Calculated properties

- SrNiAuCd [R3m], biaxially strained by +4.5% in the (11-20) plane: SevenNet-l3i5 (machine-learned potential) lowest optical phonon at the zone centre (negative if imaginary) 62.45 cm⁻¹
- Sr2Li2MgO2Se2 [I4/mmm]: r²SCAN lowest optical phonon at the zone centre (negative if imaginary) 96.15 cm⁻¹, mean electronic relative permittivity 4.319, long-wavelength refractive index (mean over directions) 2.078, birefringence (extraordinary less ordinary index) 0.058